Relaxed structures from a DFT study of a recoiling N atom in Si2N2O; sinoite structure, axes c < b < a, bonded to 3 Si, 200-atom cell at 0 K, 63° from pointing at a bonded neighbour, on a line that passes 0.2 Å from the N atom 4.8 Å ahead

They can include metastable forms, forms that only their symmetry keeps from distorting, and reference structures, such as a clean host or a free molecule. Many lattices were held, and may come from another functional. Learned potentials proposed many of the starting structures, and made any amorphous part.

A supercell after a recoil (80 N, 40 O and 80 Si atoms), relaxed in r2SCAN:
200
Lattice="8.8825 -5.4931 9.7056 -13.3237 2.7465 4.8528 0 -10.9861 -9.7056" pbc="T T T"
O -0.021 -9.824 -7.37
Si -1.591 -10.184 -7.14
N -1.935 -10.34 -5.457
N -2.482 -7.604 -5.471
N 1.941 -10.362 -5.447
N -6.362 -7.555 -5.393
O -4.433 -9.453 -5.007
O 0.029 -6.709 -5.038
O -0.008 -12.207 -4.933
Si -1.585 -11.852 -4.696
Si 1.576 -11.884 -4.689
Si -2.874 -9.102 -4.711
Si -1.529 -6.376 -4.726
Si -5.969 -9.063 -4.617
N -2.021 -11.691 -3.032
N 1.914 -11.702 -3.014
N -11.462 -8.961 -3.016
N 2.504 -8.958 -3.031
N -2.545 -8.933 -3.024
N -10.838 -6.211 -3.02
N -1.786 -6.223 -3.034
N -6.941 -6.057 -3.037
N -6.106 -8.7 -2.937
O -0.03 -9.865 -2.567
O -8.954 -9.825 -2.634
O -4.292 -6.779 -2.558
O 4.408 -12.591 -2.55
O 0.008 -4.27 -2.518
Si -1.603 -10.186 -2.281
Si 1.542 -10.186 -2.279
Si -11.781 -7.44 -2.26
Si -2.803 -7.389 -2.286
Si -5.855 -7.129 -2.293
Si -1.545 -4.691 -2.275
Si -7.376 -4.578 -2.272
Si 2.851 -12.924 -2.25
Si -7.626 -10.512 -2.025
N -6.282 -9.581 -1.773
N 6.393 -13.108 -0.715
N 2.507 -13.056 -0.57
N -1.913 -10.332 -0.598
N 1.885 -10.322 -0.594
N -2.47 -7.581 -0.61
N 2.491 -7.582 -0.604
N -6.179 -7.284 -0.609
N -10.799 -4.85 -0.598
N -1.947 -4.841 -0.603
N 1.913 -4.838 -0.601
N -7.058 -4.699 -0.588
N -2.546 -2.116 -0.595
N -6.36 -2.013 -0.565
O -7.835 -10.792 -0.442
O 4.416 -14.928 -0.107
O -0.013 -12.209 -0.066
O 4.409 -9.46 -0.147
Si -5.919 -8.919 -0.142
O -8.859 -6.711 -0.144
O -0.007 -6.685 -0.08
O -4.484 -3.949 -0.088
O -0.042 -1.218 -0.117
O -4.381 -9.397 -0.039
Si 5.996 -14.592 0.1
Si 2.85 -9.098 0.143
Si -10.434 -6.372 0.145
Si -7.315 -6.246 0.127
Si -11.742 -3.61 0.142
Si 2.857 -14.569 0.188
Si -1.582 -11.848 0.161
Si 1.552 -11.838 0.177
Si -2.817 -9.082 0.161
Si -1.574 -6.34 0.166
Si 1.563 -6.347 0.156
Si -2.905 -3.623 0.159
Si -6.04 -3.54 0.171
Si -1.608 -0.877 0.15
N -6.478 -8.975 1.564
N 6.362 -14.445 1.786
N -7.127 -11.834 1.832
N -1.971 -11.693 1.834
N 1.94 -11.694 1.85
N 6.953 -11.723 1.765
N -2.462 -8.933 1.833
N 2.504 -8.946 1.824
N -6.974 -6.173 1.805
N -1.97 -6.19 1.835
N 1.93 -6.203 1.831
N -11.418 -3.454 1.824
N -2.534 -3.459 1.833
N 2.486 -3.47 1.823
N -6.401 -3.422 1.849
N -10.803 -0.699 1.837
N -1.953 -0.718 1.826
N 2.512 -14.429 1.876
N -6.98 -0.675 1.884
O -4.504 -12.585 2.3
O -0.002 -9.868 2.299
O -4.479 -7.184 2.271
O 4.438 -7.104 2.336
O -8.903 -4.323 2.33
O 4.448 -12.566 2.356
Si -7.341 -10.223 2.441
O -0.015 -4.351 2.363
O -4.466 -1.585 2.352
Si -6.07 -7.495 2.453
Si -2.928 -12.919 2.579
Si 2.882 -12.916 2.625
Si 6.019 -12.94 2.558
Si -1.568 -10.188 2.586
Si 1.565 -10.177 2.578
Si -2.9 -7.443 2.575
Si 2.865 -7.438 2.583
Si -10.469 -4.689 2.574
Si -7.333 -4.676 2.581
Si -1.592 -4.685 2.595
Si 1.558 -4.699 2.592
Si -11.758 -1.93 2.577
Si -6.037 -1.92 2.618
Si -2.897 -1.943 2.584
Si -7.322 0.84 2.658
N -6.43 -7.637 4.145
N 6.922 -10.382 4.224
N 6.363 -7.681 4.24
N -2.557 -13.067 4.258
N -1.929 -10.324 4.263
N 1.889 -10.299 4.256
N -2.541 -7.573 4.257
N 2.503 -7.574 4.261
N -6.972 -4.852 4.25
N 1.961 -4.853 4.259
N -1.954 -4.83 4.269
N -6.406 -2.086 4.293
N -2.525 -2.095 4.256
N 2.542 -2.145 4.27
N -10.864 0.666 4.258
N -6.954 0.686 4.354
O -4.452 -9.455 4.689
O -4.47 -3.947 4.712
O -8.927 -1.165 4.674
O -0.017 -12.202 4.775
O 4.4 -9.49 4.762
O -0.017 -6.684 4.751
Si -6.029 -9.126 4.928
Si -7.337 -6.392 4.947
Si -1.591 -11.847 5.01
Si 1.545 -11.808 5.018
Si 5.977 -9.171 5.002
Si -2.896 -9.096 4.996
Si 2.845 -9.084 5.02
Si -1.592 -6.346 5.011
Si 1.554 -6.35 5.02
Si -6.035 -3.621 5.012
Si -2.909 -3.601 5.007
Si -7.371 -0.859 5.031
Si -10.487 -0.846 4.993
Si -11.806 1.893 5.005
Si 2.955 -3.683 5.069
N -6.986 -6.264 6.633
N -2.564 -8.953 6.68
N 6.333 -9 6.681
N 2.472 -8.871 6.689
N 6.933 -6.271 6.685
N -1.958 -6.196 6.685
N 1.902 -6.161 6.7
N -6.368 -3.534 6.694
N -2.589 -3.446 6.691
N 2.464 -3.446 6.715
N -7.163 -0.867 6.73
O -0.058 -9.784 7.13
O -4.466 -7.074 7.191
O 4.427 -7.071 7.172
O -0.056 -4.311 7.216
O -4.568 -1.61 7.32
Si -1.607 -10.182 7.424
Si -6.03 -7.472 7.399
Si 5.979 -7.484 7.437
Si -2.898 -7.434 7.435
Si -7.327 -4.763 7.417
Si -1.628 -4.673 7.441
Si -10.516 0.795 7.426
Si 2.855 -7.377 7.456
Si 1.514 -4.659 7.469
Si -6.143 -2.023 7.492
Si -2.966 -1.931 7.453
N -2.505 -7.584 9.106
N 6.918 -4.871 9.095
N -1.996 -4.835 9.114
N 1.884 -4.793 9.147
N -6.685 -2.215 9.128
N -2.53 -2.082 9.112
O -0.012 -6.665 9.607
O -4.501 -3.855 9.571
Si -1.585 -6.338 9.863
Si 1.547 -6.303 9.904
Si -6.087 -3.669 9.858
Si -2.919 -3.587 9.863
Si -7.874 -1.253 10.017
N -2.551 -3.453 11.538
O -0.011 -4.293 12.104
Si -1.585 -4.67 12.297
Si -6.065 -1.99 12.269
